Simulation summary

[MoO3(C6H4NO2)(OH)]2- (solvent: water), distorted octahedral, singlet, ligand bound by 1 carboxyl O and 1 ring N; ligand, in any protonation state: picolinate / ωB97M-V/SMD//B3LYP-D4 with no outer waters / Mo–ligand Wiberg bond order (carboxyl O donor) 0.24 / Wiberg bond order between molybdenum and the coordinated ring nitrogen 0.20 / minimum Mo=O Wiberg bond order 1.41 / maximum molybdenum–oxo bond order (Wiberg) 1.48 / Mo-OH bond order (Wiberg) 0.47
[MoO2(C2H3O3)(OH)(H2O)] species in an aqueous medium, distorted octahedral, singlet, ligand bound by 1 alcohol OH and 1 carboxyl O, protonated at coordinated alcohol O; ligand, in any protonation state: glycolate / ωB97M-V/SMD//B3LYP-D4 with no outer waters / Mo–ligand Wiberg bond order (carboxyl O donor) 0.49 / Wiberg bond order from Mo to the ligand's alcohol OH 0.20 / minimum Mo=O Wiberg bond order 1.74 / maximum molybdenum–oxo bond order (Wiberg) 1.78 / Mo-OH bond order (Wiberg) 0.80 / Mo–O(H2O) WBI 0.17